DFT results

With PET-OMat-S (machine-learned potential), we obtain for PtAg₃ (space group Pnnm) a B0 of 119 GPa.